Simulation summary

At the PBEsol ΔSCF on HSE06 geometries level, a Si atom (bonded to 4 C at 1.88 to 1.94 Å; 3.4 Å from the defect's centre; 3.7 Å into the 4H-SiC from the interface) at interstitial H (charge +1; 3.3 Å into the 4H-SiC from the interface) in a stack of nitrided SiO₂ on the (11-20) face of 4H-SiC (remark: atoms' shifts narrowly missed their lab check; one small model of the interface; the frozen core made Si's shifts 12% too large in test molecules) shows a Si 2p core-level shift relative to the mean binding energy inside defect-free 4H-SiC of 0.60 eV, an initial-state Si 2p CLS vs. the mean line of the defect-free 4H-SiC interior of 0.60 eV and a final-state contribution to the Si 2p core-level shift relative to the mean line inside defect-free 4H-SiC of 0.00 eV.